Simulation summary

According to ωB97X-D3(BJ), gaseous PbF4⁻ (doublet, anion of: lead tetrafluoride) has an energy of zero-point vibrations of 0.132 eV, a min. harmonic vib. freq. of 55 cm-1 and a maximum harmonic vibrational wavenumber of 454 cm-1.